First-principles data

Calculations on gaseous Se(NH2)(OtBu) (name: amido(tert-butoxo)selenium) with ωB97M-V//ωB97X-D3(BJ) (remark: not checked against measurements; spin-contaminated) yield an anion VDE of 2.15 eV.

With HSE06, we obtain for the V_C-O_C associate in cubic carbon [Fd-3m] (in its lowest form at each charge) a change in charged-state formation energy at EF = VBM, q = +1, hydrostatic ΔV/V = -1.5% of 27 meV, a change in charged-state formation energy at EF = VBM, q = +1, hydrostatic ΔV/V = +1.5% of -40 meV, a strain-induced change in formation energy of the defect in charge state +1 with the Fermi level at the valence band maximum, most favourable orientation, (001) biaxial strain of +2% of 7 meV, a ΔE_form (-1% strain, uniaxial stress ∥ [110], q = +1, EF at VBM, most stable orientation) of -20 meV and a ΔE_form (+1% strain, uniaxial stress ∥ [110], q = +1, EF at VBM, most stable orientation) of -4 meV.

Calculations on an O atom (bonded to 1 In and 3 Zn at 1.95 to 2.26 Å) in amorphous oxide of In and Zn in the atomic ratio 1:5 (defect-free, quenched sample 6) with r2SCAN (remark: such values missed their lab check; a learned potential made the glass) yield an electric quadrupole coupling constant C_Q of the O-17 nucleus of -1.77 MHz and a quadrupolar asymmetry of 0.45.

Calculations on the splitting of the silicon model compound SiH(SiH3)2-SiH3 at the Si-Si bond by the HF2⁻ anion in water (2 further explicit waters, etchant at 1 mol/L, associative path) with PBE0-D3(BJ)/SMD//B3LYP-D4 (remark: this method missed its lab check) yield a ΔG of the reactant complex vs. separated reactants (25 °C) of 30.5 kJ mol⁻¹, a ΔG_TS1 relative to the sum of the isolated reactants (Si–F bond making, T = 25 °C) of 76.8 kJ mol⁻¹, a free-energy difference at 25 °C (first intermediate, an adduct, minus separated reactants) of 70.4 kJ mol⁻¹, a Gibbs free energy of TS2 (Si–Si bond cleavage) relative to the separated reactants at 25 °C of 110.8 kJ mol⁻¹, a Gibbs free energy of the second intermediate (bond cleaved, new group on the central atom) relative to the separated reactants at 25 °C of 113.1 kJ mol⁻¹ and a ΔG(TS3, H transfer) vs. separated reactants at 25 °C of 113.7 kJ mol⁻¹.